DFT results

TaMnRhPt in Pmmm | r²SCAN | shear modulus of elasticity 105 GPa | Young modulus 272 GPa | Poisson ratio 0.30 | mass density 14.9 g/cm³ | bulk modulus under hydrostatic loading 225 GPa | universal anisotropy index A^U 0.33